formula, symmetry, case, method, remark, result
(11-20)-oriented IrO₃ surface, R-3c, 12.0-Å-thick slab, r2SCAN+D3(BJ)-ATM, -, WF 6.79 eV
(100)-oriented Mo₂Sb₃ surface, C2/m, 5.9-Å-thick slab, r2SCAN, -, average distance from each atom to its closest neighbor 2.726 Å; separation of the film's two opposite outermost atomic planes 4.242 Å; minimum interatomic distance 2.593 Å
MgPd₅Ag₄, P4/mmm, -, EAM (force field), doubtful: it relaxed to a cell whose proportions differ from the given one's by over 8%, volume 16.5 Å³ per atom
Sc₃Pd₂Cu, P-3m1, -, r2SCAN+SOC, -, electronic DOS in a window of about ±0.4 eV centered on the Fermi energy 0.659 states/eV per atom
(010)-oriented Ta₄CN surface, C2/m, 9.3-Å-thick slab, r2SCAN, -, electronic DOS in a window of about ±0.2 eV centered on the Fermi energy 0.549 states/eV per atom
(10-10)-oriented CrIr₂ surface, P-62m, 6.2-Å-thick slab, PBEsol, -, electronic DOS in a window of about ±0.2 eV centered on the Fermi energy 1.298 states/eV per atom; spin polarization around the Fermi energy 18.73 %; maximum spin magnetic moment on a single atom 1.939 μB
SnBr₂, P-3m1, "freestanding sheet, 2-layer-thick film", r2SCAN+rVV10, -, cleavage energy 0.19 J/m^2
(100)-oriented MgAg₂GeTe₄ surface, I-42m, 9.5-Å-thick slab, WC, -, conduction band minimum below the vacuum level 4.63 eV
TlGe₃SbTe₅, Cm, "substitutional Bi on the Te site (BiTe) (site 3 of 5), substituted fraction x = 1/15", PBEsol, -, ΔE_sub 0.89 eV
Ti₄IrCo, P4/mmm, "substitutional Hf on the Ti site (HfTi) (next to 4 Co, 1 Ir and 9 Ti), substituted fraction x = 1/16", PBEsol, -, electronic DOS in a window of about ±0.4 eV centered on the Fermi energy 0.782 states/eV per atom; net spin magnetic moment per cell 0.000 μB; maximum spin magnetic moment on a single atom 0.000 μB
Zr4IrGa, I422, "(100) surface, 16.5 Å film", WC, doubtful: it includes the strain energy of another functional's geometry, surface energy γ 2.05 J/m^2
Ag₇Cu₂, R-3, "neutral Ag monovacancy (VAg) (next to 6 Ag and 6 Cu), 36 atoms/cell", r2SCAN, -, mean outward relaxation of the nearest neighbours around the defect -0.013 Å; maximum displacement of a host atom from its unrelaxed position 0.204 Å
(110)-oriented Ti₂V₂Mn surface, I4/mmm, 4.3-Å-thick slab, PBEsol+DMFT, -, largest lasting magnetic moment of any d shell in the paramagnetic regime 2.244 μB; highest instantaneous on-site magnetic moment of the d electrons 2.881 μB
Ta₂VC₂, R-3m, -, HISS+SOC, -, electronic DOS in a window of about ±0.2 eV centered on the Fermi energy 0.255 states/eV per atom
HfTiPt₃, Cmcm, -, PBEsol, -, electronic DOS in a window of about ±0.4 eV centered on the Fermi energy 0.596 states/eV per atom; mixing energy relative to Hf₂Pt₃ and Ti₂Pt₃ in the I4/mmm structure 9.241 meV per atom
Cs2SnCl3Br, I4mm, -, PBEsol+D3, -, electron effective mass m* 0.27 m_0
rock salt NbC, -, "substitutional Cr on the Nb site (CrNb), substituted fraction x = 1/16", r2SCAN+rVV10, doubtful, ΔE_sub 1.91 eV
Ni₂CuTe₆, C2/m, -, rVV10, -, volume 24.3 Å³ per atom
Cs₄RbCuSb₂, R-3m, -, r2SCAN, -, volume 44.4 Å³ per atom
(11-20)-oriented PtNi₂Si₃ surface, R3m, 5.6-Å-thick slab, r2SCAN, -, electronic DOS in a window of about ±0.2 eV centered on the Fermi energy 0.408 states/eV per atom
Mg₃Au₁₂In, P4/mmm, "substitutional Cd on the Au site (CdAu) (site 4 of 5), substituted fraction x = 1/24", r2SCAN+D3(BJ)-ATM, -, ΔE_sub 0.12 eV
GdCoSi₃, I4mm, "substitutional Bi on the Si site (BiSi) (5-fold site), substituted fraction x = 1/15", r2SCAN, -, ΔE_sub 2.13 eV
Ti₂CoCu, Fm-3m, -, PBEsol, -, bulk modulus 172 GPa
Cu2HgSiS4, Pmn21, "Au substituting for Hg, 1 in 4", r2SCAN, -, ΔE_sub 0.70 eV